Simulation summary

According to PBE0-D3(BJ), gaseous InHEt2 has a r(In-H) between the central atom and the ligand of 1.742 angstrom, a r(In-C) between the central atom and the ligand of 2.172 angstrom, an IAO net atomic charge on the central indium atom of 0.80 e and a net Bader charge on the In center of 1.16 e. According to PBE0-D3(BJ), gaseous InH3(C2H4) has a r(In-H) between the central atom and the ligand of 1.729 angstrom, a r(In-C) between the central atom and the ligand of 2.816 angstrom, an IAO net atomic charge on the central indium atom of 0.44 e and a net Bader charge on the In center of 1.08 e.